{"compound": "monoclinic ZrO2", "system": "N on the O site neighboring Ca on the Zr site (NO–CaZr), ground-state configuration in each charge state", "method": "hybrid DFT (HSE06)", "remark": "not checked against measurements", "lowest principal value of the elastic dipole (positive if it expands the crystal) (charge +3, Fermi level at the valence band top) [eV]": 11.1, "middle principal value of the elastic dipole (positive if it expands the crystal) (charge +3, Fermi level at the valence band top) [eV]": 24.7, "highest principal value of the elastic dipole (positive if it expands the crystal) (charge +3, Fermi level at the valence band top) [eV]": 26.6}
{"compound": "sapphire (Al2O3)", "system": "C on the O site neighboring C on the Al site (CO–CAl), ground-state configuration in each charge state", "method": "DFT (r2SCAN)", "remark": "the supercell may bias an open shell's anisotropy; not checked against measurements", "lowest principal value of the elastic dipole (positive if it expands the crystal) (charge 0) [eV]": -2.1, "middle principal value of the elastic dipole (positive if it expands the crystal) (charge 0) [eV]": 2.1, "highest principal value of the elastic dipole (positive if it expands the crystal) (charge 0) [eV]": 13.5}
{"compound": "4H-SiC", "system": "P on the C site neighboring N on the C site (PC–NC), ground-state configuration in each charge state", "method": "DD-r²SCAN", "remark": "the pair may not be bound; not checked against measurements", "lowest principal value of the elastic dipole (positive if it expands the crystal) (charge +2, Fermi level at the valence band top) [eV]": 6.9, "middle principal value of the elastic dipole (positive if it expands the crystal) (charge +2, Fermi level at the valence band top) [eV]": 16.3, "highest principal value of the elastic dipole (positive if it expands the crystal) (charge +2, Fermi level at the valence band top) [eV]": 16.3}
{"compound": "Ga1 N1", "system": "Ge on the Ga site neighboring Be on the Ga site (GeGa–BeGa), ground-state configuration in each charge state", "method": "DFT (r2SCAN)", "remark": "not checked against measurements", "lowest principal value of the elastic dipole (positive if it expands the crystal) (charge 0) [eV]": -10.5, "middle principal value of the elastic dipole (positive if it expands the crystal) (charge 0) [eV]": -10.2, "highest principal value of the elastic dipole (positive if it expands the crystal) (charge 0) [eV]": -9.3}
{"compound": "cubic Sc2O3", "system": "F on the O site neighboring Al on the Sc site (FO–AlSc), ground-state configuration in each charge state", "method": "DD-r²SCAN", "remark": "not checked against measurements", "lowest principal value of the elastic dipole (positive if it expands the crystal) (charge +1, Fermi level at the valence band top) [eV]": -11.2, "middle principal value of the elastic dipole (positive if it expands the crystal) (charge +1, Fermi level at the valence band top) [eV]": -7.5, "highest principal value of the elastic dipole (positive if it expands the crystal) (charge +1, Fermi level at the valence band top) [eV]": -6.0}
{"compound": "CuAu-I ordered InGaAs2", "space_group": "P-4m2", "system": "Pt on the Ga site (PtGa), ordered alloy, ground-state structure in each charge state", "method": "DD-r²SCAN", "remark": "not checked against measurements", "lowest principal value of the elastic dipole (positive if it expands the crystal) (charge 0) [eV]": -6.2, "middle principal value of the elastic dipole (positive if it expands the crystal) (charge 0) [eV]": -2.0, "highest principal value of the elastic dipole (positive if it expands the crystal) (charge 0) [eV]": 4.6}
{"compound": "cubic Y2O3", "space_group": "Ia-3", "system": "Ca on Y's site next to Hf on Y's site, in its lowest form at each charge", "method": "hybrid DFT (HSE06)", "remark": "the supercell may bias an open shell's anisotropy; not checked against measurements", "lowest principal value of the elastic dipole (positive if it expands the crystal) (charge +1, Fermi level at the valence band top) [eV]": -6.5, "middle principal value of the elastic dipole (positive if it expands the crystal) (charge +1, Fermi level at the valence band top) [eV]": -3.6, "highest principal value of the elastic dipole (positive if it expands the crystal) (charge +1, Fermi level at the valence band top) [eV]": -2.2}
{"compound": "Al1 N1", "system": "Ca on the Al site neighboring Ca on the Al site (CaAl–CaAl), ground-state configuration in each charge state", "method": "DD-r²SCAN", "remark": "not checked against measurements", "lowest principal value of the elastic dipole (positive if it expands the crystal) (charge 0) [eV]": 25.1, "middle principal value of the elastic dipole (positive if it expands the crystal) (charge 0) [eV]": 36.9, "highest principal value of the elastic dipole (positive if it expands the crystal) (charge 0) [eV]": 38.5}